Computed values

| Compound | Space group | Functional | Formation energy [eV per atom] |
|---|---|---|---|
| PaHSe | P-6m2 | r2SCAN | -1.15 |
| orthorhombic Zn5Sr | Pnma, no. 62 | r2SCAN | -0.26 |
| Pd3BiSe | Imma | r2SCAN | -0.21 |
| orthorhombic MnTl5Cl8 | Cmmm, no. 65 | r²SCAN+U+rVV10 | -1.13 |